First-principles data

[LAK on r²SCAN geometries] low-density a-InGaZnO4 (ρ = 5.24 g/cm³), O atom (bonded to 1 In, 2 Ga and 1 Zn at 1.85 to 2.34 Å), sample 3, generated by quenching, no defect introduced (remark: such values missed their lab check; a learned potential made the glass): C_Q(¹⁷O) = 3.20 MHz